Computed values

| Formula | Case | Functional | Remark | Result |
|---|---|---|---|---|
| the reaction Ru(acac)(CO)2* → Ru(CO)2* + acac* on Ru(10-11) | acac: acetylacetonate | RPBE//rev-vdW-DF2 | this method puts whole depositions too far uphill | reaction energy for separately adsorbed reactants and products 0.01 eV |
| Mo(110) with 5.4 Cl per nm² on its terrace | etch step *MoOCl2 + *Cl → MoOCl3(g) (the Mo is an adatom, and takes Cl from the terrace), 1.12 nm² cell | RPBE//r2SCAN+rVV10 | not checked against measurements; the open-shell product is less sure | reaction energy including product desorption 2.53 eV; product desorption energy from the most stable adsorption geometry found 2.56 eV |
| clean cobalt (0001) surface | reaction Ru(tmm)(CO)3 → C7H5O3Ru* + H* (by C-H scission; Ru(tmm)(CO)3 = tricarbonyl(trimethylenemethane)ruthenium) at a full inhibitor layer of acetylacetone (enol) (bound by Hacac → C5H7O2* + ½ H2; 2.7 per nm²), less one molecule per cell,, A = 1.47 nm² per cell | r2SCAN+rVV10 | not checked against measurements; no path to this product was searched; the inhibitors move aside, over an unknown barrier | ΔE_rxn (separated reactants → adsorbed products) -1.93 eV |
| bare Cu(111) | reaction Hf(OtBu)4 → C16H35HfO4* + H* (by C-H scission; Hf(OtBu)4 = tetrakis(tert-butoxo)hafnium) at a full inhibitor layer of butanethiol (bound by BuSH → C4H9S* + ½ H2; 6.1 per nm²), less one molecule per cell,, 1.48 nm² cell | optB88-vdW//r2SCAN+rVV10 | not checked against measurements; a surface atom is drawn up, over an unknown barrier | ΔE_rxn (separated reactants → adsorbed products) 0.59 eV |
| the reaction HF* → F* + H* on Si-terminated NiSi2(111) | - | RPBE//rev-vdW-DF2 | not checked against measurements | reaction energy for separately adsorbed reactants and products -1.49 eV |
| the reaction Al(CH3)Cl2* → AlCl2* + CH3* on Al-terminated Al3Ti(110) | - | rev-vdW-DF2 | this method puts whole depositions too far uphill | reaction energy for separately adsorbed reactants and products 0.38 eV |
| reaction of adsorbed H2O with adsorbed I to give adsorbed HI and adsorbed OH on Ni-terminated δ-Ni2Si(100), indexed with b < a < c | - | optB88-vdW//rev-vdW-DF2 | not checked against measurements | reaction energy for separately adsorbed reactants and products 1.18 eV |
| amorphous Al2O3 with 7.2 OH sites per square nanometer on which Ru(PhEt)(Et-chd) has chemisorbed by Ru-O bond formation and H transfer from surface O-H to the Et-chd ligand | reaction Ru(PhEt)(Et-chd·H)* + H2 → Ru(Et-chd·H)(H2)* + PhEt (with further changes of bonds), A = 1.11 nm² per cell | optB88-vdW//r2SCAN+rVV10 | not checked against measurements; one patch of a glass that a learned potential made; other bonds change too; the slab has a lower form | net reaction energy with reactants and products at infinite separation 0.21 eV |